## amorphous InGaZnO4 of low density (4.75 g/cm³), O atom (bonded to 1 In, 1 Ga and 1 Zn; to 2 In, 1 Ga and 1 Zn without the defect; 3.52 Å from the defect) at interstitial H (charge -1; as a hydroxyl; nearest metals Ga at 2.3 Å, In at 2.6 Å, Zn at 3.0 Å, Ga at 3.1 Å and In at 3.1 Å)
DFT (r2SCAN) results
remark: not checked against measurements; a learned potential made the glass; metals trap two of the electrons, and in HSE06 such forms are almost never as stable as charge +1; without the cell's charged background, about 0.2 eV higher per unit of positive charge; with the core hole its sign may differ
initial-state oxygen 1s core-electron binding energy minus its mean value in the film without defects: 0.01 eV
O 1s BE shift (initial state only, same atom, defective minus pristine): -0.78 eV

## low quartz (SiO2), P substituting for Si (P_{Si}), charge +1, C2 symmetry
DFT (r2SCAN) results
mean P–O distance (defect P to 4 O neighbours): 1.531 Å
total spin magnetic moment: 0 μ_B